DFT results

- α-VSr₂O₄: DFT-r2SCAN formation energy per atom -3.06 eV/atom
- Ag2CrF8 (P-1): DFT-r2SCAN formation energy per atom -1.95 eV/atom
- HfTa3C4 (Cmmm): DFT-r2SCAN formation energy per atom -0.81 eV/atom
- Sr3GeBr2 (C2/m): DFT-HSE06 formation energy per atom -1.45 eV/atom
- Cs4BaV6O18 (R3c): r2SCAN+U formation energy per atom -2.53 eV/atom
- Ca5Ga2As6 (Pbam): r2SCAN+rVV10 formation energy per atom -1.14 eV/atom
- orthorhombic CrOF (Pmn2₁, #31): r2SCAN+U formation energy per atom -2.59 eV/atom
- trigonal Ta₂ZrC₃ (P3̄m1, #164): DFT-r2SCAN formation energy per atom -0.83 eV/atom
- orthorhombic Rh₄La₃Ge₄ (Immm, #71): DFT-PBEsol formation energy per atom -0.93 eV/atom
- orthorhombic Sc₂MgO₄ (Cmce, #64): DFT-HSE06 formation energy per atom -3.22 eV/atom
- Na3Ti8O16 (Pm): DFT-r2SCAN formation energy per atom -3.08 eV/atom
- Cs2In6Ge3Te14 (P-3m1): DFT-r2SCAN formation energy per atom -0.53 eV/atom
- InSb (indium(III) antimonide): HSE06+D3 formation energy per atom -0.12 eV/atom [experimental value: formation enthalpy -7.44 kcal/mol (298 K)]
- tetragonal HgMgSi₂As₄ (I4̄, #82): r2SCANh formation energy per atom -0.25 eV/atom
- orthorhombic La₃Ge₇ (Cmmm, #65): DFT-r2SCAN formation energy per atom -0.55 eV/atom
- tetragonal Ti₂Er₂O₅S₂ (I4/mmm, #139): DFT-r2SCAN formation energy per atom -3.21 eV/atom
- tetragonal CoRb₂Cl₅ (P4/mmm, #123): r2SCAN+U formation energy per atom -1.52 eV/atom
- rhombohedral ZnIr₂Li₆ (R3̄m, #166): DFT-r2SCAN formation energy per atom -0.17 eV/atom
- cubic SnZrSrBaO₆ (F4̄3m, #216): r2SCAN+rVV10 formation energy per atom -3.11 eV/atom
- rhombohedral Y₈CN₃ (R3̄m, #166): rev-vdW-DF2 formation energy per atom -1.01 eV/atom
- tetragonal Co₂YB₂C (I4/mmm, #139): DFT-PBEsol formation energy per atom -0.49 eV/atom
- monoclinic BaAgS₂O₈ (C2/m, #12): DFT-r2SCAN formation energy per atom -1.71 eV/atom
- rhombohedral GaFe₃Sc₂ (R3̄m, #166): DFT-r2SCAN formation energy per atom -0.29 eV/atom
- orthorhombic La₂NBr₂F (Ibam, #72): optB86b-vdW formation energy per atom -2.59 eV/atom